r2SCAN + Boltzmann transport with a constant mean free path predicts that tetragonal Pd$_5$CdAs (P4/mmm, No. 123) (r2SCAN-relaxed structure) (remark: this method missed its lab check) has an apparent carrier density from the size of the mean Hall coefficient at 295 K of 2.41 ×10²² cm⁻³ and a Hall mobility at 295 K per nm of mean free path of 1.71 cm²/(V s).

r2SCAN + spin-orbit coupling + Boltzmann transport with a constant mean free path gives tetragonal CaRu$_2$Ge$_2$ (I4/mmm, No. 139) (r2SCAN-relaxed structure) (remark: the same calculation in r2SCAN missed its lab check; so anisotropic that a polycrystal's value can lie far from the mean) an apparent carrier density from the size of the mean Hall coefficient at 295 K of 0.787 ×10²² cm⁻³ and a Hall mobility at 295 K per nm of mean free path of 3.33 cm²/(V s).